First-principles data

1. Ru2Si in Fm-3m: HISS (remark: without LO-TO splitting) top zone-centre optical mode 414 cm-1